{"formula": "Ca2GaNbO6", "sg": "No. 12", "case": "valence-band holes", "xc": "HSE06 + spin-orbit coupling", "Seebeck coefficient at 300 K (doping 1e+18 per cm³) [μV/K]": 629, "Seebeck coefficient at 300 K (doping 1e+19 per cm³) [μV/K]": 431, "Seebeck coefficient at 300 K (doping 1e+20 per cm³) [μV/K]": 237, "Seebeck coefficient at 300 K (doping 1e+21 per cm³) [μV/K]": 81}
{"formula": "Bi2ClO4Pr", "sg": "No. 123", "case": "conduction electrons", "xc": "r²SCAN + spin-orbit coupling", "Seebeck coefficient at 300 K (doping 1e+18 per cm³) [μV/K]": -358, "Seebeck coefficient at 300 K (doping 1e+19 per cm³) [μV/K]": -172, "Seebeck coefficient at 300 K (doping 1e+20 per cm³) [μV/K]": -51}